CH2CH2I on Br-precovered Mo(110) (5.3 Br/nm²), periodic surface cell of 1.12 square nanometres; rev-vdW-DF2 (remark: the layer rearranges into a higher form than its reference, and a lower one may exist; an adsorbed state may be short-lived); adsorbate net charge from Bader charge analysis: -0.44 e; adsorption-induced work function change: -0.38 eV; highest harmonic vibrational frequency of the adsorbate: 3039 cm^-1
a Ga vacancy with added H near the interface of Si3N4 on the polar faces of Al0.25Ga0.75N, 3.2 Å into the Al0.25Ga0.75N from interface 1, the metal face, (0001), of Al0.25Ga0.75N against Si3N4; hybrid DFT (HSE06) (remark: one site in one model; the defect moves or rebonds away from this site; includes a wider rearrangement of the stack; this method missed its lab check); ε(+4/0) − E_VBM, Al0.25Ga0.75N: 0.72 eV
first intermediate (IM1) of the aqueous SiF3-NHCH3 + H3PO4 reaction (Si–N cleavage, SiCN cluster model), 3 further explicit waters, etchant at 1 mol/L, associative path; at this point: adduct; B3LYP-D4/C-PCM; Si–N_LG distance (LG: leaving group): 1.729 Å; silicon–oxygen distance in the new bond: 1.716 Å; bond angle between the newly attached and departing groups: 121 degrees
a-InGaZnO4 obtained at a quenching rate of 3 K ps⁻¹, O atom (bonded to 1 In, 1 Ga and 2 Zn; 2.81 Å from the defect) at an O vacancy (charge +2; the missing O was bonded to 1 Ga and 2 Zn; nearest metals Zn at 2.2 Å, Ga at 2.7 Å, Zn at 2.8 Å, Zn at 3.0 Å and Ga at 3.5 Å); DFT (r2SCAN) (remark: not checked against measurements; a learned potential made the glass; includes a lasting rearrangement of the glass; without the cell's charged background, about 0.2 eV higher per unit of positive charge; with the core hole its sign may differ); O 1s BE shift (initial state only) vs. mean O BE of the defect-free film: -0.07 eV; O 1s binding energy shift in the initial-state approximation, relative to the same atom without the defect: -0.34 eV
cubic CoSi2 (space group #225), hydrogen at an interstitial site (H_i), H at its most stable position, relative to H2 gas; r2SCAN+rVV10 on rescaled r2SCAN geometries (remark: not checked against measurements); energy of solution ΔE_sol (ZPE not included): 0.87 eV; solution energy including r2SCAN zero-point energy: 0.94 eV
ferroelectric LiTaO3, beryllium dopant on a lithium site (Be_Li); r2SCAN with HSE06 band edges (remark: a further charge may be stable; this method missed its lab check); most positive stable charge: 1 e; minimum stable charge state: 0.00 e
AlN(0001) with 3/4 ML of F (1 ML = one per top-layer Al atom), C atom (bonded to 3 H and N; C-N 1.52 Å) of intact adsorbed SiMe3(NMe2), 1.00 nm⁻² coverage; PBEsol ΔSCF on r2SCAN+rVV10 geometries (remark: its lab check passed, but had no case like this; the slab has an unscreened polarization field; the slab's own field lowers the top's lines by roughly 0.55 eV against the substrate's; a bond of the surface opens); C 1s BE (vs. E_vac of the adsorbate-free surface, one-point calibration to experiment): 290.89 eV
beta-Ga2O3, lithium–hydrogen complex (Li_Ga–H_i), charge 0, at a 4-fold site of Ga, C1 symmetry, local vibrational mode: the 2nd highest of 2, a bend or wag of H across its bond to O; DFT (r2SCAN) (remark: may lie within the host's longitudinal optical band); fraction of the mode's kinetic energy localized on the defect's H atom: 0.83; fraction of the mode's kinetic energy localized on the defect's Li atom: 0.06